Relaxed structures from a DFT study of an extra Cl atom in amorphous TaN

They can include metastable forms, forms that only their symmetry keeps from distorting, and reference structures, such as a clean host or a free molecule. Many lattices were held, and may come from another functional. Learned potentials proposed many of the starting structures, and made any amorphous part.

A cell of the glass with one added Cl atom (1 Cl, 56 N and 56 Ta atoms), relaxed in r2SCAN:
113
Lattice="10.9836 0.1176 -0.1858 0.1194 11.182 0.0872 -0.1883 0.0863 11.0105" pbc="T T T"
Ta 9.191 3.412 -0.039
N 1.513 9.746 0.173
Ta 4.424 10.974 0.152
Ta 7.023 5.623 0.252
N 8.442 10.053 0.332
N 2.232 5.838 0.544
Ta 1.2 0.598 0.641
N 10.168 1.555 0.556
Ta 4.248 5.08 0.779
N 9.631 6.198 0.787
N 5.421 1.372 0.883
Ta 1.259 4.06 1.103
Ta 8.629 7.962 1.134
Ta 5.325 7.894 1.318
Ta 3.48 2.119 1.372
N 10.54 8.819 1.439
N 8.062 4.169 1.453
Ta 0.583 6.857 1.529
N 5.72 9.892 1.482
Ta 6.317 3.096 1.589
Ta 9.943 10.809 1.57
Ta 6.98 0.274 1.661
N 3.052 11.19 1.885
N 7.041 6.963 2.147
N 1.476 2.251 2.156
Ta 1.572 9.352 2.224
N 4.388 3.745 2.417
N 4.275 6.516 2.394
Ta 10.455 2.194 2.632
Ta 9.453 5.101 2.638
N 0.561 5.113 2.74
N 8.855 0.85 2.813
Cl 8.085 9.541 3.124
Ta 4.599 10.372 3.116
Ta 5.885 5.379 3.174
N 1.4 7.68 3.417
N 6.02 0.514 3.583
Ta 2.11 0.862 3.702
N 6.58 3.502 3.721
Ta 3.552 7.702 3.848
N 9.261 3.396 3.923
Ta 4.735 2.388 4.022
N 2.632 9.772 4.005
Ta 7.673 1.833 4.132
Ta 8.176 7.319 4.174
Ta 1.076 5.985 4.542
N 0.218 1.216 4.593
N 9.537 5.984 4.648
Ta 9.834 10.876 4.571
N 2.756 2.55 4.669
N 5.09 9.115 4.72
N 6.552 6.336 4.941
N 3.021 5.753 4.954
N 9.939 8.856 5.069
Ta 7.883 4.548 5.197
Ta 0.99 8.845 5.279
N 0.461 4.323 5.528
Ta 6.673 10.566 5.481
Ta 10.291 2.748 5.727
N 7.576 8.681 5.677
Ta 4.905 5.332 5.86
Ta 3.506 10.006 5.87
Ta 2.314 3.891 6.082
N 0.869 6.995 6.346
Ta 0.803 0.164 6.423
Ta 3.316 1.483 6.396
Ta 5.841 7.926 6.373
N 5.002 0.11 6.486
N 6.299 3.965 6.701
Ta 10.249 5.588 6.683
Ta 5.991 1.983 6.839
Ta 2.98 7.062 6.803
Ta 8.532 0.673 6.877
N 1.274 2.261 6.978
N 8.253 5.528 6.986
Ta 9.105 9.064 6.987
N 3.498 4.916 7.438
N 4.207 8.653 7.38
N 0.488 9.562 7.487
N 9.684 2.13 7.696
N 2.746 11.088 7.652
N 5.728 6.39 7.81
Ta 8.149 3.612 7.959
N 9.7 7.281 8.04
N 4.486 2.266 8.336
Ta 0.729 7.728 8.38
N 0.651 5.336 8.529
Ta 4.701 10.46 8.465
Ta 0.237 3.248 8.6
Ta 7.662 6.675 8.551
Ta 5.291 4.527 8.692
N 8.995 10.473 8.67
N 2.743 7.074 8.907
Ta 1.667 10.349 9.227
Ta 4.784 7.603 9.331
Ta 2.58 4.999 9.353
Ta 2.817 1.951 9.502
Ta 9.813 1.008 9.577
N 0.832 1.257 9.594
Ta 7.322 9.539 9.598
N 8.051 2.183 9.742
N 8.199 4.994 9.72
Ta 10.108 5.964 9.77
N 6.047 11.072 9.84
Ta 6.133 1.987 9.859
N 3.606 9.429 9.879
Ta 10.291 9.434 10.256
N 0.309 7.472 10.454
N -0.128 3.97 10.585
N 6.679 7.761 10.56
N 5.69 3.984 10.682
Ta 2.353 8.038 10.776
N 2.853 3.576 10.877
